Calculated properties

r2SCAN meta-GGA gives TaNb2C3 [Immm] (under +2% of biaxial strain in the (001) plane ({110} on the underlying cubic axes)) a density of states within about 0.4 eV of the Fermi energy of 0.341 states/eV per atom. DFT (PBEsol) predicts that a neutral P vacancy (V_P) in B3N2P [P3m1, No. 156] (24-atom simulation cell) has a density of states within about 0.4 eV of the Fermi energy of 0.136 states/eV per atom. PBE+D3(BJ) predicts that pentascandium octachloride [C2/m, No. 12] (remark: doubtful) has a density of states within about 0.4 eV of the Fermi energy of 0.362 states/eV per atom. r2SCAN meta-GGA predicts that selenium [Pm-3m, No. 221] has a density of states within about 0.4 eV of the Fermi energy of 0.490 states/eV per atom. DFT-LDA gives substitutional P on the S site (P_S) in PtSTe [P3m1, No. 156] (1 out of 9) a density of states within about 0.4 eV of the Fermi energy of 0.271 states/eV per atom. DFT (PBE) gives C substituting for B (site 3 of 3) in NbW3B4 [Amm2] (1 in 12) a density of states within about 0.4 eV of the Fermi energy of 0.384 states/eV per atom. optB88-vdW predicts that a neutral Sn vacancy (V_Sn) (next to 1 Ge and 3 Si) in Sn2GeSi [P3m1, No. 156] (32-atom simulation cell) has a density of states within about 0.4 eV of the Fermi energy of 0.261 states/eV per atom. r2SCAN meta-GGA gives LaRu4P12 [Im-3] a density of states within about 0.4 eV of the Fermi energy of 0.217 states/eV per atom. DFT (PBEsol) predicts that a neutral Si vacancy (next to 5 Si and 5 W) in W3Ge2Si4 [Fmm2] (27-atom cell) has a density of states within about 0.4 eV of the Fermi energy of 0.336 states/eV per atom. WC gives Co substituting for Fe in Heusler TiFe2Sn [Fm-3m] (25% Co) a density of states within about 0.4 eV of the Fermi energy of 0.528 states/eV per atom, a total spin magnetic moment of the cell of 0.802 μ_B and a highest spin magnetic moment among all atomic sites of 0.742 μ_B. vdW-DF-C09 predicts that substitutional Al on the Zn site (Al_Zn) in Be4PdZn [F-43m, No. 216] (1 out of 4) has a density of states within about 0.4 eV of the Fermi energy of 0.147 states/eV per atom. DFT (PBE) gives a neutral native In interstitial (In_i) in ScInAlAs3 [P3m1, No. 156] (24-atom simulation cell) a density of states within about 0.4 eV of the Fermi energy of 0.307 states/eV per atom. PBE+D3 predicts that neutral Li on the In site (Li_In) (next to 4 Ag, 3 In and 7 Li) in Li2AgIn2 [R3m, No. 160] (35-atom simulation cell) has a density of states within about 0.4 eV of the Fermi energy of 0.240 states/eV per atom. r2SCAN+D3(BJ) gives substitutional P on the Te site (P_Te) (site 8 of 8) in WMo2SnTe8 [Pm, No. 6] (1 out of 16) a density of states within about 0.4 eV of the Fermi energy of 0.425 states/eV per atom. DFT-LDA predicts that NbWSe4 [P-6m2] has a density of states within about 0.4 eV of the Fermi energy of 0.417 states/eV per atom. r2SCAN meta-GGA predicts that a neutral N vacancy (V_N) in TaNbN2 [Imm2, No. 44] (32-atom simulation cell) (remark: doubtful) has a density of states within about 0.4 eV of the Fermi energy of 0.167 states/eV per atom. DFT (PBE) gives substitutional F on the O site (F_O) (next to 4 Li and 2 Ti) in LiTiO2 [P4/mmm, No. 123] (1 out of 16) a density of states within about 0.4 eV of the Fermi energy of 0.340 states/eV per atom. GFN1-xTB (tight binding) gives Nb2TiMoS8 [Pm] a density of states within about 0.4 eV of the Fermi energy of 1.106 states/eV per atom and a maximum zone-centre phonon frequency ω_max of the modelled cell of 346.4 1/cm. optB88-vdW predicts that NbWSe3Te [P3m1, No. 156] (remark: doubtful: the average over energy may be far from the value at the Fermi level itself, and can even change the other way) has a density of states within about 0.4 eV of the Fermi energy of 0.472 states/eV per atom. DFT (PBEsol) predicts that P substituting for O in RuO2 [P42/mnm] (1 in 16) has a density of states within about 0.4 eV of the Fermi energy of 0.638 states/eV per atom. DFT-LDA gives PdPtGeSi [Cm, No. 8] a density of states within about 0.4 eV of the Fermi energy of 0.265 states/eV per atom and an energy relative to the composition-weighted average of Pd2GeSi and Pt2GeSi in their Cm forms of -14.97 meV atom⁻¹. rev-vdW-DF2 gives Sn2Mo2SSe7 [P3m1] a density of states within about 0.4 eV of the Fermi energy of 0.377 states/eV per atom. DFT (PBEsol) predicts that a neutral Sr vacancy (V_Sr) in Ca3Sr [Pm-3m, No. 221] (32-atom simulation cell) has a density of states within about 0.4 eV of the Fermi energy of 1.280 states/eV per atom. r2SCAN meta-GGA gives a neutral Te interstitial in BaZrTe6 [Amm2] (32-atom cell) a density of states within about 0.4 eV of the Fermi energy of 0.339 states/eV per atom.